First-principles data

Compound, Symmetry, Case, Functional, Result
Mg2ScPd2, P-3m1, "Cu_Mg defect, 1/12 substitution", DFT-r2SCAN, unit-cell parameter a 4.509 angstrom; c-axis length 5.452 angstrom; average distance from the dopant site to its 11 nearest neighbors 2.901 angstrom; relative change in mean atomic volume -1.389 %
Ca2RhIr3Sn4, C222, "Pb_Sn defect (site 2 of 3), 1/12 substitution", DFT-r2SCAN, unit-cell parameter a 6.282 angstrom; b 6.293 angstrom; c-axis length 10.92 angstrom; average distance from the dopant site to its 4 nearest neighbors 2.719 angstrom; relative change in mean atomic volume 0.665 %